Simulation summary

- amorphous SiO2 with 4.1 OH per nm², reaction [C2F3O2]* + HfCl4 → Cl* + [C2F3O2]HfCl3 at a full inhibitor layer of CF3COOH (bound by CF3COOH + OH* → C2O2F3* + H2O; 3.4 per nm²), 1.45 nm² cell, gas at 10 Pa: transition-state theory on rev-vdW-DF2//r2SCAN+rVV10 (remark: not checked against measurements; an unconfirmed saddle; one patch of a glass that a learned potential made; the slab has a lower form; with estimated vibrations) log10(net TOF / s⁻¹) at 150 °C, without competing reactions -9.7, log10(net TOF / s⁻¹) at 250 °C, without competing reactions -8.0, log10(net TOF / s⁻¹) at 350 °C, without competing reactions -6.9
- boron-doped wurtzite Al0.67Sc0.33N (8.33% of cation sites), film orientation (0001), +3% biaxial strain, Al28Sc16B4N48 simulation cell, one quasi-random structure: DFT (PBEsol) (remark: the same calculation in r2SCAN+rVV10 missed its lab check) ε∞,⊥ 5.67, optical dielectric constant along the c-axis 6.13
- clean a-InGaZnO4 slab, C atom (bonded to 3 H and N; one of 6 alike) of intact adsorbed In(NMe2)3, 0.86 nm⁻² coverage: HSE06 ΔSCF on r2SCAN+rVV10 geometries (remark: not checked against measurements; one small patch, and a learned potential made the glass) core-level C 1s binding-energy shift (relative to C bonded to 3 H and N in gaseous In(NMe2)3) 0.52 eV
- monoclinic ZrO2, N-C pair (NO–CO), lowest-energy configuration for each charge state: hybrid DFT (HSE06) (remark: the supercell may bias an open shell's anisotropy; its two charges lie on unlike sites or axes; not checked against measurements) Fermi level above EV at which the stable charge state changes between +2 and +1, for a hydrostatic volume change of -1.5% 3.192 eV, Fermi level above EV at which the stable charge state changes between +2 and +1, for a hydrostatic volume change of +1.5% 3.237 eV, Fermi level above EV at which the stable charge state changes between +2 and +1, with -2% biaxial strain in the (001) plane 3.062 eV, Fermi level above EV at which the stable charge state changes between +2 and +1, with +2% biaxial strain in the (001) plane 3.383 eV, CTL (+2/+1) referenced to the valence band edge at -1% strain, uniaxial loading along [100] 3.215 eV, CTL (+2/+1) referenced to the valence band edge at +1% strain, uniaxial loading along [100] 3.196 eV
- GaN in P6_3mc, IDB* inversion domain boundary on (10-10), εxx = εyy = +2% with x and y in the plane, one per 30 Å in a periodic cell: HSE06 on r2SCAN geometries (remark: not checked against measurements) computed Eg without the fault 2.850 eV
- AlEt3 adsorbed on Si(110), with one H on each top Si atom, 0.80 intact molecules per nm²: rev-vdW-DF2//r2SCAN+rVV10 (remark: not checked against measurements; counts from the monomer, though the vapour can be largely dimers) adsorption energy (negative if bound) -0.61 eV
- fluorinated silica glass (SiOF) at 7 at.% F (simulated as Si36F8O68), one H2 molecule, closest guest–host pair H···O at 2.37 Å, in one cell's bottleneck, bounded by a ring of 7 Si plus 7 O and centred 2.06 Å from the nearest atom of the glass without the guest: r2SCAN+rVV10 (remark: the glass is a bond-switching model) hop length d over the migration barrier 5.3 Å, largest net atomic displacement in the glass network on barrier crossing 0.2 Å, barrier height of that single hop above the higher of its two minima, at coarser numerical settings 0.24 eV, single-hop migration barrier from the deeper site (coarser settings) 0.37 eV
- bare (110) face of molybdenum, HfCl4 adsorbed on a full inhibitor layer of aniline (bound by aniline → C6H6N* + ½ H2; 2.6 per nm²), slab cell with a surface area of 1.54 nm²: r2SCAN+rVV10 (remark: not checked against measurements) adsorption energy of the intact molecule, negative when bound -0.71 eV